Simulation summary

Formula & Space group & Theory & Calculated absorption onset energy minus bandgap [eV] & E$_{onset}$ (direct absorption, α = 10/μm) [eV] & Direct optical absorption coefficient α at λ = 589 nm [per μm] & Ideal solar cell efficiency for a 0.5 μm thick absorber with direct absorption only [%] \\
\hline
barium tin sulfide (BaSnS$_3$) & C2/c & r2SCAN+rVV10 shifted to the HSE06 gap & 0.33 & 2.87 & 3.8 & 17.3 \\
lutetium chromium oxide (LuCrO$_4$) & I4$_1$22 & r2SCAN+U shifted to the HSE06 gap & 0.38 & 2.27 & 0.00 & 10.4 \\